Calculated properties

According to SCAN, TiRhCu2 (I4/mmm) (remark: doubtful: it includes the strain energy of another functional's geometry) has a formation energy of -0.45 eV/atom. According to PBEsol, monoclinic Ir2SbAsSe2 (P2_1) (uniaxial strain ∥ [001]: -2.25%, transverse dimensions constant) has a calculated smallest valence-to-conduction band gap at the same k-point of 1.359 eV. According to r²SCAN, Sc2GaP (Cmcm) (+1% biaxial strain in the (001) plane) has a lattice parameter along the a axis of 3.896 Å, a b of 21.25 Å, a cell parameter along the c axis of 3.806 Å, a density of 4.019 g/cm³, a ⟨dNN⟩ of 2.567 Å and a smallest first-neighbour distance of gallium of 2.518 Å. At the r²SCAN+SOC level, orthorhombic Zr3TaC2N2 (Cmmm) shows a formation energy of -1.43 eV/atom. According to OFR2, cubic GaCoNi2 (F-43m) has a net spin moment of 0.50 μB/atom. According to r²SCAN, rhombohedral In4PbP4Se (R3m) (keeping the CdIn4P4Se lattice) (remark: without LO-TO splitting) has a top zone-centre optical mode of 340 cm⁻¹. According to MS0, monoclinic Pt10TaHf (C2/m) has a calculated E_gap of 0.00 eV. According to HISS+SOC, Ge4STe3 (R-3m) has a calculated smallest valence-to-conduction band gap at the same k-point of 0.369 eV. According to TM, monoclinic ZnCaK2STe2 (Cm) has an effective mass of electrons of 0.27 m₀. According to MACE-MPA-0+D3(BJ) (machine-learned potential), monoclinic In2SiGeS6 (Cm) has a shear modulus (VRH average) of 16.53 GPa, a Hill-averaged Young's modulus of 43.00 GPa, a highest Gamma-point phonon wavenumber of the calculated cell of 468.4 cm⁻¹, an enthalpy of mixing ΔH_mix from the C2/m end members InGeS3 and InSiS3 of 1.707 meV/atom and a Poisson's ratio (Voigt–Reuss–Hill average) of 0.300. According to SevenNet-0 (machine-learned potential), monoclinic AlGa2InSb2As2 (Cm) (remark: without LO-TO splitting) has a top zone-centre optical mode of 296 cm⁻¹. At the r²SCAN level, monoclinic GaAlSc6Si4 (C2/m) (ε_biax = +1.6% in the (001) plane) shows a wavenumber of the lowest-lying optical phonon at the Brillouin zone centre (negative if imaginary) of 81.12 cm⁻¹. At the r²SCAN level, rhombohedral CuAg (R-3m) (keeping the PtCu lattice) shows an electrical resistivity at 300 K of 2.1 μΩ cm. At the PBEsol level, orthorhombic In2BP3 (Imm2) shows an average volume per atom of 19.8 Å3/atom. According to r²SCAN, ZB indium monophosphide has a lattice parameter along the a axis of 5.905 Å, a density of 4.703 g/cm³, a ⟨dNN⟩ of 2.557 Å and a mean P–neighbor distance (4 nearest neighbors) of 2.557 Å. Experiment gives it a = 5.869 Å (sphalerite, 291.15 K) and a density of 4.81 g/cm³. At the r²SCAN-L level, tetragonal HgNiYGe2 (I-4m2) (ε_biax = +2.25% in the (001) plane) shows a density of states within about 0.2 eV of the Fermi energy of 0.283 states/eV per atom, an E_strained − E_unstrained of 6.855 meV/atom and a mean in-plane stress (negative in compression) of 2.402 GPa. According to EV93, trigonal SrBa2O3 (P-3m1) has a directionally averaged hole effective mass (harmonic mean) of 1.645 m₀. According to r²SCAN+D4, MgZn4Te5 (I-4m2) has a wavenumber of the lowest-lying optical phonon at the Brillouin zone centre (negative if imaginary) of 38.31 cm⁻¹, an average electronic part of the relative permittivity of 7.151 and a long-wavelength index of refraction (isotropic average) of 2.674. According to PBEsol+D3, monoclinic BiSb3S4Te2 (Cm) (remark: doubtful: it includes the strain energy of another functional's geometry) has an enthalpy of mixing ΔH_mix from the R3m end members Bi2S2Te and Sb2S2Te of -6.351 meV/atom. At the PBEsol level, triclinic TlScZnSSe3 (P1) (remark: without LO-TO splitting) shows a top zone-centre optical mode of 339 cm⁻¹. At the r²SCAN+D3(BJ) level, tetragonal Al2HgInZn2 (P4mm) shows an average volume per atom of 18.4 Å3/atom. At the HSE06+D3 level, Na2TeI6 (P-31m) shows a wavenumber of the lowest-lying optical phonon at the Brillouin zone centre (negative if imaginary) of 22.15 cm⁻¹. At the HISS+SOC level, orthorhombic In2Al2P3Sb (Pmm2) shows an effective mass of electrons of 0.28 m₀. According to PBEsol, cubic CdSrCs2Br6 (Fm-3m) has a shear modulus (VRH average) of 9.36 GPa, a Hill-averaged Young's modulus of 24.81 GPa, an elastic stiffness coefficient c11 of 47.07 GPa, an elastic stiffness coefficient c12 of 11.97 GPa and an elastic stiffness coefficient c44 of 5.97 GPa. At the TASK level, rhombohedral Cd4MgS2Te3 (R3m) shows an effective mass of electrons of 0.20 m₀. According to r²SCANh, trigonal elemental selenium (uniaxial strain ∥ [0001]: +3%, transverse dimensions constant) has a calculated E_gap of 1.31 eV. Measurements on unstrained Se (grey (trigonal), P3121) find a band gap of 1.8 eV. At the HSE06 level, trigonal AlB2P3 (P3m1) (-1.5% [0001] uniaxial strain) shows a lattice parameter along the a axis of 3.402 Å, a cell parameter along the c axis of 8.465 Å, a density of 2.770 g/cm³, a ⟨dNN⟩ of 2.010 Å, a smallest first-neighbour distance of aluminum of 2.220 Å and a longest center-to-vertex distance in the Al coordination polyhedron of 2.338 Å. At the AM05 level, monoclinic Ba5S4Se (C2/m) shows a calculated E_gap of 2.09 eV. According to MACE-MPA-0+D3(BJ) (machine-learned potential), SnZr2Se3S3 (P1) has a bulk modulus B of 34 GPa. According to RS-DDH, monoclinic TiSc4O8 (C2/m) has a calculated E_gap of 4.97 eV. According to HSE06, cubic Ti3SiC (Pm-3m) (keeping the Ti3GaC lattice) has a wavenumber of the lowest-lying optical phonon at the Brillouin zone centre (negative if imaginary) of 41.18 cm⁻¹. According to PET-OMAD-S (machine-learned potential), Ga3P3Te4Se2 (P-1) has a shear modulus (VRH average) of 26.21 GPa, a Hill-averaged Young's modulus of 68.05 GPa, a Poisson's ratio (Voigt–Reuss–Hill average) of 0.298, a longitudinal acoustic velocity (polycrystalline average) of 3.888 km/s, a transverse elastic wave velocity in the polycrystal of 2.085 km/s and an elastic Debye temperature θD of 246.4 K.